Calculated properties

Q: What does optB88-vdW give for MgLaSn2 (space group P4/mmm)?
A: The density of states within about 0.2 eV of the Fermi level is 0.558 states/eV per atom.

Task: estimate the r2SCAN meta-GGA result for WTiRuNi (space group #47).
Answer: density of states within about 0.2 eV of the Fermi level 0.884 states/eV per atom, mean Fermi velocity 4.315 10⁵ m/s, Drude plasma energy (mean over directions) 6.234 eV and resistivity times mean free path, ρλ (mean over directions) 6.305 10⁻¹⁶ Ω m²

Q: What does BLYP give for VFe2 (space group #139) (remark: doubtful)?
A: The density of states within about 0.2 eV of the Fermi level is 0.692 states/eV per atom, the mean Fermi velocity is 3.588 10⁵ m/s, the spin polarisation near the Fermi level is -0.92 % and the largest spin moment on one atom is 2.086 μB.

Task: estimate the GGA-PBEsol result for B19 VPt (space group #51).
Answer: density of states within about 0.2 eV of the Fermi level 0.961 states/eV per atom and mean Fermi velocity 3.193 10⁵ m/s

Q: What does r2SCAN meta-GGA give for Sr2PtZnN (space group #123)?
A: The density of states within about 0.2 eV of the Fermi level is 0.618 states/eV per atom, the Drude plasma energy (mean over directions) is 5.198 eV, the Drude plasma energy (in the basal plane) is 4.070 eV, the Drude plasma energy (along c) is 6.923 eV, the resistivity times mean free path, ρλ (mean over directions) is 12.08 10⁻¹⁶ Ω m² and the resistivity times mean free path, ρλ (in the basal plane) is 19.79 10⁻¹⁶ Ω m².

Q: What does r2SCAN+D3(BJ) give for Ta2Nb3C2N3 (space group #187)?
A: The density of states within about 0.2 eV of the Fermi level is 0.403 states/eV per atom.

Task: estimate the HSE06 hybrid DFT result for HgBe3S2Te2 (space group #156).
Answer: density of states within about 0.2 eV of the Fermi level 0.147 states/eV per atom

Q: What does r2SCAN meta-GGA give for Ti2VC3 (space group #164)?
A: The density of states within about 0.2 eV of the Fermi level is 0.328 states/eV per atom, the Drude plasma energy (mean over directions) is 4.186 eV, the Drude plasma energy (in the basal plane) is 4.151 eV, the Drude plasma energy (along c) is 4.255 eV, the resistivity times mean free path, ρλ (mean over directions) is 12.88 10⁻¹⁶ Ω m² and the resistivity times mean free path, ρλ (in the basal plane) is 13.56 10⁻¹⁶ Ω m².

Q: What does HSE06 hybrid DFT give for cubic Laves phase HfCr2?
A: The density of states within about 0.2 eV of the Fermi level is 0.374 states/eV per atom.

Task: estimate the GGA-PBEsol result for corundum-type V2O3 (space group #167).
Answer: density of states within about 0.2 eV of the Fermi level 0.304 states/eV per atom, spin polarisation near the Fermi level 22.90 % and largest spin moment on one atom 0.868 μB
As measured, it has an ordered moment of 1.2 μB (for V).

Task: estimate the optB88-vdW result for Ir2CuZn (space group P4mm) (-0.75% uniaxial strain along [100]).
Answer: density of states within about 0.2 eV of the Fermi level 0.721 states/eV per atom, mean Fermi velocity 3.520 10⁵ m/s, energy relative to the unstrained cell 0.598 meV/atom and uniaxial stress, positive in tension -2.088 GPa

Q: What does AM05 give for Nb4VC2N3 (space group #187)?
A: The density of states within about 0.2 eV of the Fermi level is 0.488 states/eV per atom.